Within r2SCAN, hcp Ho is found to have a crystallographic density D_x of 8.62 g/cc and a density of states at the Fermi energy of 0.86 per eV per atom. In the lab, Ho (P63/mmc) shows a density of 8.79 g/cm³ (293 K). Within r2SCAN, Ti8MnCu3 (P4/mmm) is found to have a crystallographic density D_x of 5.62 g/cc, an energy relative to competing phases of 20 meV per atom, a cohesion energy of 4.45 eV/atom and a density of states at the Fermi energy of 0.61 per eV per atom. Within r2SCAN, MnGa2F6 (C2/c) is found to have a crystallographic density D_x of 3.83 g/cc, an energy relative to competing phases of 30 meV per atom and a cohesion energy of 4.23 eV/atom. MgSnO3 (R3c) was studied in r2SCAN, where its crystallographic density D_x equals 5.70 g/cc, its energy relative to competing phases equals 6 meV per atom and its cohesion energy equals 5.01 eV/atom. Mg8CdIr7F48 (R-3) was studied in r2SCAN, where its crystallographic density D_x equals 5.26 g/cc, its energy relative to competing phases equals 38 meV per atom, its cohesion energy equals 4.15 eV/atom and its density of states at the Fermi energy equals 0.46 per eV per atom. Within r²SCAN+rVV10, Zr6Co23 (Fm-3m) is found to have a crystallographic density D_x of 8.44 g/cc, an energy relative to competing phases of -40 meV per atom, a cohesion energy of 5.39 eV/atom and a density of states at the Fermi energy of 0.68 per eV per atom. Within r²SCAN+rVV10, CsNa2F3 (Immm) is found to have a crystallographic density D_x of 3.86 g/cc, an energy relative to competing phases of 29 meV per atom and a cohesion energy of 3.88 eV/atom. Rh4SnSb (Pmc21) was studied in r2SCAN, where its crystallographic density D_x equals 11.35 g/cc, its energy relative to competing phases equals 10 meV per atom, its cohesion energy equals 4.93 eV/atom and its density of states at the Fermi energy equals 0.80 per eV per atom. Na2Pb2S3 (C2/m) was studied in r²SCAN+rVV10, where its crystallographic density D_x equals 4.72 g/cc, its energy relative to competing phases equals 45 meV per atom and its cohesion energy equals 3.41 eV/atom. Ho2Pd2Pb (Cmmm) was studied in r2SCAN, where its crystallographic density D_x equals 11.12 g/cc, its energy relative to competing phases equals 29 meV per atom and its density of states at the Fermi energy equals 0.43 per eV per atom. Ag8Cd4TiSi3Te8Se8 (C2) was studied in r²SCAN+rVV10, where its crystallographic density D_x equals 5.71 g/cc, its energy relative to competing phases equals 86 meV per atom and its cohesion energy equals 3.20 eV/atom. KBa3Ga5Se10Cl2 (P1) was studied in r²SCAN+rVV10, where its crystallographic density D_x equals 4.75 g/cc, its energy relative to competing phases equals 0 meV per atom and its cohesion energy equals 3.98 eV/atom. Within r²SCAN+rVV10, 10H-SiC (P3m1) is found to have a crystallographic density D_x of 3.23 g/cc, an energy relative to competing phases of -324 meV per atom and a cohesion energy of 6.59 eV/atom. In the lab, SiC (phase not stated) shows a density of 3.21 g/cm³ (pore-free). In the lab, SiC (β (cubic), F-43m) shows a cohesive energy of 6.34 eV per atom. Within r2SCAN, Ba2InOsO6 (Fm-3m) is found to have a crystallographic density D_x of 8.03 g/cc, an energy relative to competing phases of -49 meV per atom and a cohesion energy of 5.39 eV/atom. Within PBEsol, orthorhombic CaVO3 (Pnma) is found to have a crystallographic density D_x of 4.42 g/cc, an energy relative to competing phases of -52 meV per atom and a density of states at the Fermi energy of 0.36 per eV per atom. As measured, CaVO3 (Pnma) has a density of 4.291 g/cm³ (perovskite type, X-ray cell volume). Sc2ZrN3 (P2/m) was studied in r²SCAN+rVV10, where its crystallographic density D_x equals 5.37 g/cc, its energy relative to competing phases equals -3 meV per atom, its cohesion energy equals 7.03 eV/atom and its density of states at the Fermi energy equals 0.17 per eV per atom.